Simulation summary

According to r2SCAN, Reuss's bound at 300 K, Sc2CuGa8 in P4/mmm has a BR (300 K, r2SCAN) of 78.3 GPa. At the HSE06, of the electrons alone, at long wavelengths level, Ba2LaTaO6 in C2/m shows an optical refractive index of 2.020 and a refractive index anisotropy (Δn) of 0.016. At the r2SCAN+U level, CuMg14ZnO16 in Cmmm shows a volume of 9.3 Å^3/atom. At the r²SCAN level, Sc6ReO12 in R-3 (remark: the magnetic order is undecided) shows a magnetization M of 0.00 μB/atom.